NdRu3B2 in #191 / r2SCAN / plasma frequency 4.44 eV / rms electron group velocity at EF 4.15 ×10⁵ m/s / ρ0λ product 11.3 ×10⁻¹⁶ Ω m² / minimum plasma frequency 4.08 eV / ωp,max 5.09 eV / figure of merit ρλ along the optimal transport axis 9.48 ×10⁻¹⁶ Ω m²
La4AlTe3 in #13 / r2SCAN+rVV10 / plasma frequency 2.40 eV / rms electron group velocity at EF 4.41 ×10⁵ m/s / ρ0λ product 38.7 ×10⁻¹⁶ Ω m² / minimum plasma frequency 2.27 eV / ωp,max 2.54 eV / figure of merit ρλ along the optimal transport axis 34.7 ×10⁻¹⁶ Ω m²
ScAu2Zn in #123 / r2SCAN / plasma frequency 6.06 eV / rms electron group velocity at EF 7.77 ×10⁵ m/s / ρ0λ product 11.1 ×10⁻¹⁶ Ω m² / minimum plasma frequency 5.28 eV / ωp,max 6.41 eV / figure of merit ρλ along the optimal transport axis 10.5 ×10⁻¹⁶ Ω m²
LaPd4Pt2 in #139 / r2SCAN / plasma frequency 4.94 eV / rms electron group velocity at EF 5.02 ×10⁵ m/s / ρ0λ product 11.4 ×10⁻¹⁶ Ω m² / minimum plasma frequency 4.44 eV / ωp,max 5.79 eV / figure of merit ρλ along the optimal transport axis 8.68 ×10⁻¹⁶ Ω m²